Task: estimate the TASK result for N on C's site near the interface of nitrided SiO2 on the polar faces of 4H-SiC (3.8 Å inside 4H-SiC at interface 1 with nitrided SiO$_2$ (Si face, (0001))) (remark: one site in one model; the same calculation in HSE06 missed its lab check).
Answer: transition level above valence band of 4H-SiC (+1/-1) 2.93 eV